| crystal | functional | remark | result |
|---|---|---|---|
| F-43m BeS(110) on F-43m AlP(110) | r2SCAN+rVV10 | - | ideal work of separation (W_sep) 0.25 J/m²; shortest interatomic distance across the interface 2.17 Å; interface dipole Δ -0.34 eV |
| AuSn (0001)/CsO (010) | r2SCAN+rVV10 | this method failed a lab check: work of separation | ideal work of separation (W_sep) 0.85 J/m² |
| K (110) deposited on rhombohedral oxyfluoride-structured YOF (0001) | r2SCAN+rVV10 | this method failed a lab check: a work of adhesion's change between two substrates | separation work 0.20 J/m²; Wad (capped at 2γ_metal) 0.20 J/m²; Young contact angle θY 61 ° |
| LaMg2 (100)/AlGaN2 (010) [wurtzite (10-10)] | r2SCAN+rVV10 | this method failed a lab check: work of separation | ideal work of separation (W_sep) 2.22 J/m² |
| NdB6 (111)/CaSb2O6 (11-20) | r2SCAN+rVV10 | this method failed a lab check: work of separation | ideal work of separation (W_sep) 2.25 J/m² |
| ScAl3 (100)/PbBr2 (001) | r2SCAN+rVV10 | this method failed a lab check: work of separation | ideal work of separation (W_sep) 0.77 J/m² |
| ZrS (001)/CsS (011) | r2SCAN+rVV10 | this method failed a lab check: work of separation | ideal work of separation (W_sep) 0.27 J/m² |
| FePt (100)/BAsO4 (100) | r2SCAN+rVV10 | this method failed a lab check: work of separation | ideal work of separation (W_sep) 1.72 J/m² |
| Im-3m Nb(110) on P21/c LaTaO4(100) | r2SCAN+rVV10 | this method failed a lab check: work of separation | ideal work of separation (W_sep) 1.51 J/m² |
| Pm-3m HfIr3(110) on I-4 ZnIn2Se4(100) | r2SCAN+rVV10 | this method failed a lab check: work of separation | ideal work of separation (W_sep) 2.41 J/m² |
| HfH2 (101)/SiTe2 (10-10) | r2SCAN+rVV10 | - | ideal work of separation (W_sep) 1.19 J/m²; shortest interatomic distance across the interface 2.56 Å |
| TaSi2 (0001)/Ag5SbS4 (110) | r2SCAN+rVV10 | this method failed a lab check: work of separation | ideal work of separation (W_sep) 1.78 J/m² |